DFT results

Formula; System; Functional; Remark; O K-edge absorption cross section at the 1st of 2 peaks [Mb]; O K-edge XAS peak cross-section (peak 2 of 2) [Mb]
amorphous InGaZnO4 (a-InGaZnO4); O atom (neighbours Ga at 1.85 Å (which has 4 O), Ga at 1.92 Å (5 O), Zn at 1.93 Å (4 O)), quenched sample no. 4, free of defects, convolved with a 1 eV broadening function, energies calibrated on the observed peak of ZnO; LAK with a full core hole on r²SCAN geometries; "not checked against measurements; a learned potential made the glass"; 1.14; 0.68